DFT results

saddle point for the gas-phase Ga(C2H5)3 + CH3SH → Ga(C2H5)2(CH3S) + C2H6 protonolysis reaction, on the singlet potential energy surface
functional: ωB97X-D3(BJ)
interatomic distance R(H-C) of the incipient bond: 1.54 Å
Mayer bond order (MBO) of the H–C bond being formed: 0.27

the transition state of the gas-phase protolysis BF2CH3 + HF → BF3 + CH4, singlet path
functional: ωB97X-D3(BJ)
interatomic distance R(H-C) of the incipient bond: 1.40 Å
Mayer bond order (MBO) of the H–C bond being formed: 0.38

saddle point for the gas-phase Sn(CH3)3Cl + HCl → Sn(CH3)2Cl2 + CH4 protonolysis reaction, on the singlet potential energy surface
functional: ωB97X-D3(BJ)
interatomic distance R(H-C) of the incipient bond: 1.39 Å
Mayer bond order (MBO) of the H–C bond being formed: 0.39

transition state of the gas-phase protolysis MoCp2Cl2 + HCl → MoCpCl3 + CpH, on the singlet potential energy surface
functional: ωB97X-D3(BJ)
remark: spin-contaminated
interatomic distance R(H-C) of the incipient bond: 1.49 Å
Mayer bond order (MBO) of the H–C bond being formed: 0.33

entrance-channel complex of the protolysis In(CH3)3(g) + (CH3)3CNH2(g) → In((CH3)3CNH)(CH3)2(g) + CH4(g), singlet state
functional: ωB97X-D3(BJ)
H–C separation for the bond created by the reaction: 3.06 Å
Mayer bond order for the hydrogen–carbon bond established in the course of the reaction: 0.00

the reactant complex of the gas-phase protolysis Ti(CH3)Cl3 + (CH3)3CNH2 → Ti((CH3)3CNH)Cl3 + CH4, singlet
functional: ωB97X-D3(BJ)
H–C separation for the bond created by the reaction: 2.54 Å
Mayer bond order for the hydrogen–carbon bond established in the course of the reaction: 0.00

transition state of the gas-phase protolysis Al(CH3CH(CH3)O)(CH3)Cl + HCl → Al(CH3CH(CH3)O)Cl2 + CH4, on the singlet potential energy surface
functional: ωB97X-D3(BJ)
interatomic distance R(H-C) of the incipient bond: 1.64 Å
Mayer bond order (MBO) of the H–C bond being formed: 0.22

the transition state of the gas-phase protolysis MgCp2 + HCl → MgCpCl + CpH, singlet path
functional: ωB97X-D3(BJ)
interatomic distance R(H-C) of the incipient bond: 1.90 Å
Mayer bond order (MBO) of the H–C bond being formed: 0.10

transition state for the gas-phase silylation reaction Mo(CH2CHCH2)4 + SiH4 → Mo(CH2CHCH2)3(SiH3) + CH3CHCH2, on the singlet potential energy surface
functional: ωB97X-D3(BJ)
interatomic distance R(H-C) of the incipient bond: 1.68 Å
Mayer bond order (MBO) of the H–C bond being formed: 0.18

transition state of the gas-phase protolysis Pt(MeCp)(CH3)(OH)2 + H2O → Pt(MeCp)(OH)3 + CH4, on the singlet potential energy surface
functional: ωB97X-D3(BJ)
interatomic distance R(H-C) of the incipient bond: 1.34 Å
Mayer bond order (MBO) of the H–C bond being formed: 0.51

the transition state of the gas-phase protolysis GaH2(C2H5) + H2 → GaH3 + C2H6, singlet path
functional: ωB97X-D3(BJ)
interatomic distance R(H-C) of the incipient bond: 1.51 Å
Mayer bond order (MBO) of the H–C bond being formed: 0.28